DFT results

Formula	Space group	Method	Elastic constant (C15) [GPa]
Co3TeO6	R3	r2SCAN+U and HSE06	0.0